Simulation summary

DLPNO-CCSD(T)/CBS//B3LYP-D4 plus ωB97M-V/SMD solvation gives Si–O bond cleavage in Si(OH)3-OSiH3 (a cluster model of SiO2) by HF in aqueous solution (associative attack at 1 molar etchant, with 3 more water molecules included explicitly) (remark: this method missed its lab check) a Gibbs free energy barrier at 25 °C (largest rise from the reactants or any preceding minimum) of 66.8 kJ/mol and a log10 of the per-bond transition state theory rate in s⁻¹ at 25 °C in 1 M etchant of 1.1.

r²SCAN-D4/SMD//B3LYP-D4 predicts that Si–N scission by HF(aq) at Si(NH2)2-NH in cyclo-Si(NH2)2NH(SiH2NH) (Si3N4 cluster model) (associative attack at 1 molar etchant, with 3 more water molecules included explicitly) (remark: this method missed its lab check; probably overstates the barrier, as another protonated group would leave first; ωB97M-V's Si-N barriers are far below those from measured etch rates) has a Gibbs free energy barrier at 25 °C (largest rise from the reactants or any preceding minimum) of 11.5 kJ/mol and a log10 of the per-bond transition state theory rate in s⁻¹ at 25 °C in 1 M etchant of 10.8.